Computed values

Calculations on Mg7HgO8 (space group Cmmm, no. 65) with PET-OMAD-S (machine-learned potential) (remark: without LO-TO splitting) yield a top optical phonon of 611 cm⁻¹.
With rVV10, we obtain for WMo2S5Te (space group P3m1) (-0.5% biaxial strain in the (0001) plane) (remark: without LO-TO splitting) a top optical phonon of 435 cm⁻¹.